Calculated properties

Calculations on FeRuTe4 (#10) with r2SCAN with spin–orbit coupling (remark: The undoped crystal's own electrons and holes change the coefficient by 10 μV/K or more up to 10¹⁹ per cm³ at 600 K and up to 10²⁰ at 900 K, and the second set's often at heavier doping and lower temperature too. Those values hang on the gap, and on giving electrons and holes the same relaxation time. r2SCAN usually makes a gap too narrow) yield a undoped Seebeck coefficient (best conducting, 300 K) of 294 μV/K, a undoped Seebeck coefficient (best conducting, 600 K) of 86 μV/K, a undoped Seebeck coefficient (best conducting, 900 K) of 111 μV/K, a undoped Seebeck coefficient (second, 300 K) of 507 μV/K, a undoped Seebeck coefficient (second, 600 K) of 228 μV/K and a undoped Seebeck coefficient (second, 900 K) of -26 μV/K.
Calculations on Gd3Bi2O8 (Cm) with r2SCAN yield an energy of formation of -2.60 eV/atom.
Calculations on double perovskite Sr2CuWO6 with r2SCAN and HSE06 yield a strongest infrared line of 622 cm-1, a strongest infrared line's intensity of 3472 km/mol, a total infrared intensity of 10850 km/mol and a highest polar longitudinal frequency of 789 cm-1.
With r2SCAN, we obtain for hexagonal GeO2 (at 300 K) a median speed (heat carriers along the worst direction) of 1.8 km/s and a median lifetime (heat carriers along the worst direction) of 12 ps.
Calculations on Ag2Sc2ZrS6 (#162) with r2SCAN yield a vibrational free energy (50 K) of 35 meV/atom, a vibrational free energy (100 K) of 31 meV/atom, a vibrational free energy (200 K) of 12 meV/atom, a vibrational free energy (298 K) of -17 meV/atom, a vibrational free energy (600 K) of -148 meV/atom and a vibrational free energy (1000 K) of -381 meV/atom.
Calculations on FeAl2B2 (#127) with r2SCAN yield a percent change of axes for 1 percent of volume (a) of 0.29 and a percent change of axes for 1 percent of volume (c) of 0.41.
With HSE06, we obtain for P2TeSe6 (#146) an electronic permittivity of 9.82, a refractive index of 3.13, a birefringence of 0.772, a reflectance below the gap of 0.267 and an electronic polarisability of 43.0 Å³ per formula unit.
Calculations on holes in Ag6SiO4(SeO4) (I41/amd) with r2SCAN with spin–orbit coupling (remark: The undoped crystal's own electrons and holes change the coefficient by 10 μV/K or more up to 10²⁰ per cm³ at 300 K, up to 10²⁰ at 600 K and up to 10²¹ at 900 K, and the second set's often at heavier doping and lower temperature too. Those values, of which some even have their sign reversed, hang on the gap, and on giving electrons and holes the same relaxation time. r2SCAN can close a real gap. HSE06 gives these bands a gap of 0.81 eV) yield a Seebeck coefficient at 600 K (doping 1e+18 per cm³) of -57 μV/K, a Seebeck coefficient at 600 K (doping 1e+19 per cm³) of -45 μV/K, a Seebeck coefficient at 600 K (doping 1e+20 per cm³) of 63 μV/K and a Seebeck coefficient at 600 K (doping 1e+21 per cm³) of 54 μV/K.
Calculations on HfOS (#198) with r2SCAN (remark: signs depend on the cell's orientation) yield a Pockels coefficient (r41) of -2.54 pm/V.
Calculations on BaBe(PO4)F (#9) with r2SCAN yield a highest polar longitudinal frequency of 1155 cm-1.
Calculations on CuPS3 (P42/mnm) with r2SCAN yield a highest polar longitudinal frequency of 591 cm-1.
Calculations on LuTa3O9 (#62) with r2SCAN yield a mean phonon frequency (Lu) of 118 cm-1, a mean phonon frequency (Ta) of 186 cm-1 and a mean phonon frequency (O) of 471 cm-1.
Calculations on YCrIrO6 (P-31c) (at 600 K) with r2SCAN+U yield a frequency below which heat is carried in 100 nm grains (50%) of 75 cm-1 and a frequency below which heat is carried in 100 nm grains (90%) of 198 cm-1.
With HSE06 with spin–orbit coupling, we obtain for holes in C5H5Cs (Pnma) (remark: The holes are so heavy that they may hop rather than move in bands, which the calculation assumes) a highest power factor over relaxation time (300 K) of 18 ×10¹⁰ W/(m K² s), a highest power factor over relaxation time (600 K) of 21 ×10¹⁰ W/(m K² s) and a highest power factor over relaxation time (900 K) of 21 ×10¹⁰ W/(m K² s).
With r2SCAN, we obtain for HoP5 (P21/m) a mean on site force constant (Ho) of 126 N/m and a mean on site force constant (P) of 203 N/m.
Calculations on YRh2Ge2 (#139) with r2SCAN yield a phonon-limited resistivity at 300 K of 26.0 μΩ cm.